DFT results

- In4BiP3 (Imma): r²SCAN average distance from P to its 4 nearest neighbors 2.596 Å
- RuIr6Ga (P4/mmm): PBEsol DOS within ~0.4 eV of EF 0.695 states/eV per atom
- Ag1 Cd1 Cu1 Ge1 Se4 (I-4), Ni substituting for Ag, 1 in 4: PBEsol (remark: doubtful: the moment doesn't fit the electron count, so bands are partly filled on this k-mesh) net spin magnetic moment per cell 0.883 μB, largest single-site spin moment (m_max) 0.556 μB
- Ag3 Au3 Ti4 (Cmmm): N12 DOS within ~0.4 eV of EF 1.187 states/eV per atom, spin polarization ratio near the Fermi energy 0.95 %, largest single-site spin moment (m_max) 0.241 μB